[r2SCAN+rVV10] pristine RuAl (110) facet, F atom (bonded to Al and Ru of the surface; one of 2 alike) of reacted F2 (split into 2 × F (on Al and Ru)), areal coverage of 1.00 per square nanometer (remark: other products may be lower): F–Al bond length to the surface = 1.76 Å, F–Ru bond length to the surface = 2.31 Å, height above the topmost non-hydrogen atom of the adsorbate-free surface = 1.5 Å